{"formula": "4H-SiC", "sg": "P63mc", "case": "Ge on C's site, 4H polytype, hexagonal (h) C site, charge +1, 1 unpaired electron, no free-carrier scattering, averaged over directions", "xc": "HSE06 (partly with r2SCAN force constants) + T-matrix and Boltzmann transport", "remark": "the same calculation in r2SCAN missed its lab check on dopants that give free carriers; the defect's scattering is probably a little low; leaves out scattering by the defect's spin or reorientation; rough, as its electronic state depends on the k-points; the force constants are rough", "defect density threshold for 10% suppression of κph at T = 300 K [cm⁻³]": 1.1e+18, "defect density threshold for 50% suppression of κph at T = 300 K [cm⁻³]": 2.6e+19}